Simulation summary

| Crystal | Space group | Case | Theory | Remark | Result |
|---|---|---|---|---|---|
| elementary step Si3H8(ads) + Cl(ads) → SiH3SiH2SiH2(ads) + HCl(ads) on CsCl-type RuSi(110) with Ru/Si termination | - | - | harmonic transition-state theory on optB88-vdW//rev-vdW-DF2 | the same calculation in rev-vdW-DF2 missed its lab check on barriers; an adsorbate has partly split | log10 of the forward rate constant in s⁻¹ (200 °C, per site at unit coverages) 0.4; log10 of the forward rate constant in s⁻¹ (300 °C, per site at unit coverages) 2.4; log10 of the forward rate constant in s⁻¹ (400 °C, per site at unit coverages) 3.9; log10 of the backward rate constant in s⁻¹ (300 °C, per site at unit coverages) 9.0 |
| indium gallium oxide (amorphous, 2 In per 1 Ga) | - | Ga atom (bonded to 4 O; 4.00 Å from the defect) at an O vacancy holding two H (charge +2; as one H on metal and a hydroxyl; the missing O was bonded to 3 In and 1 Ga; nearest metals In at 2.1 Å, Ga at 2.1 Å, In at 2.4 Å, In at 2.6 Å and In at 3.3 Å) | HSE06 on r2SCAN geometries | such values missed their lab check; a learned potential made the glass | quadrupole coupling C_Q of ⁷¹Ga 9.2 MHz |
| LaRu3B2 | P6/mmm | r2SCAN structure | hybrid DFT (HSE06) | - | ballistic conductance per area (across the (0001) plane) 0.790 ×10¹⁵ S/m²; ballistic conductance per area (across the (10-10) plane) 0.629 ×10¹⁵ S/m²; ballistic conductance per area (across the (11-20) plane) 0.632 ×10¹⁵ S/m²; ballistic conductance per area (across the (10-11) plane) 0.779 ×10¹⁵ S/m² |
| (110)-cut slab of alpha-PbO2-type SnO2 (Pbcn) with 4 cationic layers and vacuum on both sides | - | indexed on a 4.7 × 5.7 × 5.2 Å cell, bare | one-shot HSE06 on r2SCAN+rVV10 orbitals and geometries | not checked against measurements; the k-mesh can miss a band edge | ionisation energy (mean of both faces) 8.33 eV |
| amorphous In-Ga-Zn oxide (In:Ga:Zn = 4:1:1) | - | O atom (bonded to 3 In and 1 Ga at 1.96 to 2.27 Å), defect-free, quenched sample 3 | DFT (r2SCAN) | such values missed their lab check; a learned potential made the glass | quadrupole coupling C_Q of ¹⁷O 2.09 MHz; field-gradient asymmetry η 0.31 |
| gas-phase reaction BHBr2 → BBr2 + H | - | - | PBE0-D3(BJ) | not checked against measurements | bond dissociation enthalpy at 298 K 415.0 kJ/mol; reaction entropy at 298 K and 1 bar 117 J/(mol K) |
| first transition state in the aqueous cleavage of the Si-Si bond of SiH3-SiH3 (a cluster model of silicon) by OH⁻ | - | 3 further explicit waters, etchant at 1 mol/L, associative path; at this point: Si-O forms | B3LYP-D4/C-PCM | - | Si-Si distance (bond to the leaving group) 2.337 Å; magnitude of the imaginary frequency 108 cm-1; Si-O distance (forming bond) 2.357 Å; angle between the forming bond and the bond to the leaving group 79 degrees |
| splitting of chemisorbed SiI3CH3 into adsorbed SiI2CH3 and an iodine adatom on Si-terminated C54-type TiSi2(111) | - | - | rev-vdW-DF2 | - | Si-I distance in the transition state (breaking bond) 2.61 Å; magnitude of the transition state's imaginary frequency (rigid slab) 38 cm-1; net Bader charge on the adsorbate in the transition state -0.11 e; zero-point correction to the forward barrier -0.02 eV |
| hydrogen-terminated 4H-SiC(0001) with a single Si–H bond on every outermost Si atom | - | O atom (in OH; bonded to H, and to Si of the surface; donating an H bond to O) of reacted H2O2 (split into OH (with H from the slab, on Si) and H2O (with no bond to the surface)), coverage 1.02 per nm² | PBEsol ΔSCF on r2SCAN+rVV10 geometries | other products may be lower | core-level O 1s binding energy (from the vacuum level of the adsorbate-free surface, calibrated to one measured line) 536.56 eV |
| Si | - | vacancy–gallium defect pair (Va(Si)–Ga(Si)), net spin 0 μB at charge +1 and 1 μB at charge 0 | DD-r2SCAN | - | transition level above valence band (+1/0) 0.23 eV; transition level below conduction band (+1/0) 0.92 eV |
| gas-phase dissociative ionization e⁻ + SiH(OMe)2 → SiH(OMe) + OCH3⁺ (rearranged) + 2 e⁻ | - | - | r2SCAN-D4//ωB97X-D3(BJ) | not checked against measurements | thermochemical threshold energy at 0 K 10.85 eV |
| bare (0001) surface of α-Al2O3 | - | ordered monolayer of the alcohol C8H18O (R-OH → RO* + H*, R = octyl, H* on a surface anion), 5.11 molecules per nm², 1 per cell | rev-vdW-DF2 | this kind of calculation missed its lab check; such changes were mostly too negative | change in work function on coating (the step in the vacuum level, with no band bending) 1.16 eV |
| gaseous WSF | - | name: fluorosulfidotungsten | ωB97M-V//ωB97X-D3(BJ) | a ground state's spin is unsure | W 6s share of the extra electron's orbital in the relaxed anion 62 %; W 5d share of the extra electron's orbital in the relaxed anion 36 %; root-mean-square radius of the extra electron's orbital in the relaxed anion 1.9 Å |
| CuAl2 | I4/mcm | migration of the argon interstitial, in the fastest direction, along [001] | PBEsol + harmonic transition-state theory on rescaled r2SCAN geometries and vibrations | not checked against measurements; the small cell strains the interstitial, raising its energy; the small cell strains the saddle, raising its energy; one saddle of the network is mostly a move of host atoms, with an assumed prefactor; most of the impurity would be trapped at vacancies, so a measured diffusivity would be lower | log10 of the diffusivity in m²/s (100 °C) -8.2; log10 of the diffusivity in m²/s (400 °C) -7.7; log10 of the diffusivity in m²/s (800 °C) -7.5; activation energy of diffusion (Arrhenius slope at 400 °C) 0.08 eV; log10 of the diffusion prefactor D0 in m²/s (400 °C) -7.1 |
| a free-standing (011) film of 8 cation layers cut from monoclinic (P21/c) ZrO2 | - | at +3% biaxial strain, bare | one-shot HSE06 on r2SCAN+rVV10 orbitals and geometries | this method missed its lab check; the k-mesh can miss a band edge | ionisation energy (from the bulk band edge, mean of both faces) 6.92 eV |
| single silver adatom on suspended monolayer InSe without defects | - | - | RPBE on r2SCAN+rVV10 geometries | not checked against measurements | barrier to pass through the sheet from where it lands 1.20 eV |
| dissociation step CNH(ad) → NH(ad) + C(ad) on δ-Ni2Si(100) with nickel termination (unit cell with b < a < c) | - | - | optB88-vdW//rev-vdW-DF2 | not checked against measurements | reaction energy (each species adsorbed separately) 0.83 eV |
| MoF6 adsorbed on the amorphous HfO2 surface carrying 6.7 OH per square nanometre | - | coverage 0.84 per nm², intact | r2SCAN+rVV10 | not checked against measurements; partly dissociated, with a bond stretched by over 18%; one small patch, and a learned potential made the glass; a bond of the surface opens | adsorption energy (negative if bound) -2.19 eV |
| adsorbate-free Rh (111) facet | - | Mo atom (in Cl4Mo; bonded to 4 Cl, and to 3 Rh of the surface) of the adsorbed product of the step MoCl5 → MoCl4* + Cl*, coverage 1.01 per nm² | PBEsol ΔSCF on r2SCAN+rVV10 geometries | its lab check passed, but had no case like this; its calibration, in a metal, may not carry over; the product may have lower forms; about the mean of a spin-split line; less sure for a transition metal in a compound | core-level Mo 3d5/2 binding energy (from the Fermi level, calibrated to one measured line) 228.37 eV |
| Σ7 (111) twist grain boundary in fcc Ir | - | - | DFT-PBEsol | not checked against measurements | work of separation 4.46 J/m² |
| H-covered Ge(111) with one adatom bound to each topmost Ge | - | etch step (*Ge)GeH3 + H(g) → *Ge• + GeH4(g) (H• breaking the last Ge-Ge back bond; once the site has reacted with 2 H2), 1.25 nm² cell | RPBE//r2SCAN+rVV10 | r2SCAN+rVV10 missed its lab check on barriers; no saddle was found; semilocal DFT tends to lower or remove radicals' barriers | overall barrier (largest rise from any state to a later one, desorption included) 0.00 eV |
| bare Ru(0001) versus methylated amorphous SiO2 (a model of SiOCH), with 2.8 Si-CH3 and 1.4 OH per nm² | - | initial uptake of tricarbonyl(2,3-dimethylbutadiene)ruthenium after the inhibitor (dimethylamino)trimethylsilane (100 Pa; a layer with a one-molecule gap in each cell wherever it stays, which leaves SiOCH with none), precursor at 10 Pa | transition-state theory on r2SCAN+rVV10 (no better than guessing on published processes) | this method missed its lab check on sticking probabilities; first steps on ideal surfaces, not a film's selectivity; one patch of a glass that a learned potential made; the slab may have a lower form; this approach missed its lab check on selectivity; uptake on Ru(0001) may be too high; uptake on SiOCH may be too low | log10 of the uptake rate on Ru(0001) over that on SiOCH (150 °C) 13.3 |
| bond-breaking step that turns adsorbed SiCl2 into adsorbed SiCl plus chlorine adatom on Si/Ti-terminated Ti5Si3(0001) | - | - | rev-vdW-DF2 | not checked against measurements; the program warned about an electronic state | reaction energy (each species adsorbed separately) -0.86 eV |
| bare (0001) face of ruthenium | - | reaction Ru(dmbd)(CO)3 → Ru(dmbd)(CO)2* + CO* (Ru(dmbd)(CO)3 = tricarbonyl(2,3-dimethylbutadiene)ruthenium) at a full inhibitor layer of acetylacetone (enol) (bound by Hacac → C5H7O2* + ½ H2; 2.5 per nm²), 1.57 nm² cell | rev-vdW-DF2//r2SCAN+rVV10 | not checked against measurements; the inhibitors move aside, over an unknown barrier; the top may be a constrained point on the way into the layer | transition-state energy (relative to the separated reactants) 1.23 eV |